1. Sn6Li5 (#71): r²SCAN+rVV10 E_form -0.29 eV/atom
2. titanium monosilicide (#198): PBE E_form -0.49 eV/atom [observed: TiSi (Pnma): formation enthalpy = -159 kJ/mol, or -0.824 eV/atom]
3. Mo2CsSbO8 (#49): r2SCAN E_form -1.99 eV/atom
4. KNa5H4F2 (C2/m): r²SCAN+rVV10 E_form -1.15 eV/atom
5. LiTaS2 (P21/m): r2SCAN E_form -1.36 eV/atom
6. BaPtBr4 (I4/mcm): rev-vdW-DF2 E_form -1.16 eV/atom
7. SrSb2SeF (#12): r²SCAN+rVV10 E_form -1.79 eV/atom
8. AgPtLi (#216): r2SCAN E_form 0.10 eV/atom
9. InPb2LiS4 (#12): r²SCAN+rVV10 E_form -0.85 eV/atom
10. BiSrRb (#62): r²SCAN+rVV10 E_form -0.88 eV/atom
11. Cr2Se2ICl (Pmm2): r²SCAN+rVV10 E_form -0.94 eV/atom
12. Ga2AuLi (#225): r2SCAN E_form -0.29 eV/atom